{"compound": "S5 Te3 Ti4", "space_group": "P3m1", "system": "on the lattice of Sn4S5Te3", "method": "r2SCAN+D3(BJ)", "density of states within about 0.4 eV of the Fermi level [states/eV per atom]": 0.589}
{"compound": "Ni1 Pd2 Ti1", "space_group": "F222", "method": "DFT (PBEsol)", "remark": "doubtful: it relaxed to a cell whose proportions differ from the given one's by over 8%", "density of states within about 0.4 eV of the Fermi level [states/eV per atom]": 0.784, "highest zone-centre vibration of the computed cell [cm⁻¹]": 232.7, "energy of mixing from TiPd3 and TiNi3 in the I4/mmm structure [meV/atom]": 32.53}
{"compound": "Se7 Sn5", "space_group": "C2/m", "method": "DFT (PBEsol)", "density of states within about 0.4 eV of the Fermi level [states/eV per atom]": 0.313, "shear modulus (Hill average) [GPa]": 17.49, "Young's modulus (Hill average) [GPa]": 45.57, "Poisson's ratio (Hill average)": 0.303, "longitudinal speed of sound in a polycrystal [km/s]": 3.185, "transverse speed of sound in a polycrystal [km/s]": 1.694}
{"compound": "Fe5 Mn3", "space_group": "R32", "method": "MS-B86bl", "remark": "doubtful: it relaxed to a cell whose proportions differ from the given one's by over 8%", "density of states within about 0.4 eV of the Fermi level [states/eV per atom]": 0.974, "spin polarisation near the Fermi level [%]": -5.96, "largest spin moment on one atom [μB]": 2.381, "energy of mixing from Mn and Fe in the Pm-3n structure [meV/atom]": 36.34}
{"compound": "Cu2 Mo1 Rh4 W1", "space_group": "Cmmm", "method": "DFT (r2SCAN)", "density of states within about 0.4 eV of the Fermi level [states/eV per atom]": 0.507, "highest zone-centre vibration of the computed cell [cm⁻¹]": 254.0, "energy of mixing from WRh2Cu and MoRh2Cu in the I4/mmm structure [meV/atom]": -0.190}
{"compound": "Sc2Au2CuAg", "space_group": "I4/mmm", "method": "DFT (PBEsol)", "density of states within about 0.4 eV of the Fermi level [states/eV per atom]": 0.366}
{"compound": "Pd1 Se1 Te1", "space_group": "P2_1/c", "system": "+1.6% uniaxial strain along [010]", "method": "hybrid DFT (HSE06)", "density of states within about 0.4 eV of the Fermi level [states/eV per atom]": 0.431}
{"compound": "Ag1 Au2 Ni2 Sn1", "space_group": "Imm2", "method": "r2SCAN+rVV10", "density of states within about 0.4 eV of the Fermi level [states/eV per atom]": 0.711}
{"compound": "Ga5 Hf2 Zn1", "space_group": "Cmmm", "method": "DFT (r2SCAN)", "density of states within about 0.4 eV of the Fermi level [states/eV per atom]": 0.397, "highest zone-centre vibration of the computed cell [cm⁻¹]": 227.3}
{"compound": "FeCu5Pt2", "space_group": "I4/mmm", "method": "BEEF-vdW", "remark": "not the ground state", "density of states within about 0.4 eV of the Fermi level [states/eV per atom]": 0.537, "spin polarisation near the Fermi level [%]": -46.53, "largest spin moment on one atom [μB]": 3.026}
{"compound": "ZrVRu2", "space_group": "P4/mmm", "method": "vdW-DF", "density of states within about 0.4 eV of the Fermi level [states/eV per atom]": 1.163, "spin polarisation near the Fermi level [%]": 46.32, "largest spin moment on one atom [μB]": 0.856}
{"compound": "SnGeTe3", "space_group": "P-31m", "method": "LAK", "density of states within about 0.4 eV of the Fermi level [states/eV per atom]": 0.303}
{"compound": "Al3N2Sb", "space_group": "P3m1", "method": "DFT (PBEsol)", "remark": "doubtful", "density of states within about 0.4 eV of the Fermi level [states/eV per atom]": 0.205}
{"compound": "Hf1 Te1", "space_group": "P4/nmm", "method": "rVV10", "density of states within about 0.4 eV of the Fermi level [states/eV per atom]": 0.718}
{"compound": "Ga3N2As", "space_group": "P3m1", "system": "+2% biaxial strain in the (10-10) plane, other dimensions held", "method": "DFT (PBEsol)", "density of states within about 0.4 eV of the Fermi level [states/eV per atom]": 0.157, "energy relative to the unstrained cell [meV/atom]": 9.428, "mean in-plane stress, positive in tension [GPa]": 5.064}
{"compound": "Cd6 S2 Se1 Te3", "space_group": "C2", "method": "DFT (PBEsol)", "density of states within about 0.4 eV of the Fermi level [states/eV per atom]": 0.214}
{"compound": "Ga2Al4N5P", "space_group": "P3m1", "method": "AM05", "density of states within about 0.4 eV of the Fermi level [states/eV per atom]": 0.070}
{"compound": "La1 N2 Sc1", "space_group": "R3m", "method": "DFT (PBEsol)", "density of states within about 0.4 eV of the Fermi level [states/eV per atom]": 0.229}
{"compound": "Ag1 Al1 Sc1", "space_group": "Amm2", "method": "optB88-vdW", "density of states within about 0.4 eV of the Fermi level [states/eV per atom]": 0.709}
{"compound": "In2Ga2N3Sb", "space_group": "Pm", "method": "DFT-LDA", "density of states within about 0.4 eV of the Fermi level [states/eV per atom]": 0.137}
{"compound": "Si8 Ti1 V1 W2", "space_group": "P4/mmm", "method": "DFT (PBEsol)", "density of states within about 0.4 eV of the Fermi level [states/eV per atom]": 0.311, "shear modulus (Hill average) [GPa]": 159.3, "Young's modulus (Hill average) [GPa]": 376.4, "elastic constant C11 [GPa]": 315.0, "elastic constant C12 [GPa]": 160.5, "elastic constant C13 [GPa]": 97.00}
{"compound": "Hg1 Pd5", "space_group": "C2/m", "method": "DFT (PBEsol)", "density of states within about 0.4 eV of the Fermi level [states/eV per atom]": 1.252, "highest zone-centre vibration of the computed cell [cm⁻¹]": 213.4}
{"compound": "Rh1 V1", "space_group": "P2/m", "method": "DFT (PBEsol)", "density of states within about 0.4 eV of the Fermi level [states/eV per atom]": 0.813}
{"compound": "Ca1 F5 Zn1", "space_group": "C2/c", "system": "on the lattice of SrZnF5", "method": "optB88-vdW", "density of states within about 0.4 eV of the Fermi level [states/eV per atom]": 1.325}
{"compound": "Mg2Pd2Al", "space_group": "C2/m", "method": "WC", "density of states within about 0.4 eV of the Fermi level [states/eV per atom]": 0.356}
{"compound": "Al2 C3 Ga1 Zr6", "space_group": "C2/m", "system": "-3% biaxial strain in the (001) plane, other dimensions held", "method": "DFT (PBEsol)", "density of states within about 0.4 eV of the Fermi level [states/eV per atom]": 0.453, "energy relative to the unstrained cell [meV/atom]": 33.14, "mean in-plane stress, positive in tension [GPa]": -11.03}
{"compound": "As8 Ni1 Pt3", "space_group": "R-3", "method": "DFT (r2SCAN)", "density of states within about 0.4 eV of the Fermi level [states/eV per atom]": 0.121, "energy of mixing from PtAs2 and NiAs2 in the Pa-3 structure [meV/atom]": 10.76}
{"compound": "Hf1 Ni3 Ti1 W1", "space_group": "R3m", "method": "DFT (r2SCAN)", "density of states within about 0.4 eV of the Fermi level [states/eV per atom]": 1.108, "highest zone-centre vibration of the computed cell [cm⁻¹]": 334.8, "energy of mixing from HfTiNi4 and HfTiW4 in the F-43m structure [meV/atom]": 122.1}
{"compound": "Cd1 Ga1 Sc2", "space_group": "Immm", "method": "vdW-DF2", "density of states within about 0.4 eV of the Fermi level [states/eV per atom]": 0.775}
{"compound": "Ge5 Si3 W4", "space_group": "Imm2", "system": "at 10 GPa", "method": "DFT (r2SCAN)", "density of states within about 0.4 eV of the Fermi level [states/eV per atom]": 0.154}
{"compound": "Hg4O2TeS", "space_group": "Cm", "method": "HISS", "density of states within about 0.4 eV of the Fermi level [states/eV per atom]": 0.066}
{"compound": "O8 P2 Sr1 Ta1", "space_group": "C2/m", "system": "+1% biaxial strain in the (001) plane", "method": "WC", "density of states within about 0.4 eV of the Fermi level [states/eV per atom]": 0.401}